{"compound": "ferroelectric LiNbO3", "space_group": "R3c", "method": "PBEsol, with HSE06's band energies", "momentum relaxation time of electrons [fs]": 6, "size of the Seebeck coefficient with 10¹⁸ electrons per cm³, by that model [μV/K]": 670, "electrons' density-of-states mass on HSE06's bands [mₑ]": 5.92, "electron mobility in the basal plane, where the crystal is tetragonal, trigonal or hexagonal [cm²/(V s)]": 5, "weighted electron mobility, the mobility times the density-of-states mass to the power 3/2 [cm²/(V s)]": 90}
{"compound": "CaIr2P2", "space_group": "P3221", "method": "PBEsol, with HSE06's band energies", "remark": "not converged", "momentum relaxation time of electrons [fs]": 27, "electron mobility from full matrix elements, along the best axis [cm²/(V s)]": 53, "momentum relaxation time of holes [fs]": 34, "hole mobility along c, where the crystal is tetragonal, trigonal or hexagonal [cm²/(V s)]": 89, "hole mobility from full matrix elements, along the best axis [cm²/(V s)]": 89, "electron mobility in the basal plane, where the crystal is tetragonal, trigonal or hexagonal [cm²/(V s)]": 53}
{"compound": "Cu2GaAlTe4", "space_group": "I-4", "method": "PBEsol, with HSE06's band energies", "remark": "not converged", "momentum relaxation time of electrons [fs]": 110, "electron mobility from full matrix elements, along the best axis [cm²/(V s)]": 720, "electron mobility in the basal plane, where the crystal is tetragonal, trigonal or hexagonal [cm²/(V s)]": 720, "weighted electron mobility [cm²/(V s)]": 200, "electron mobility along c, where the crystal is tetragonal, trigonal or hexagonal [cm²/(V s)]": 620}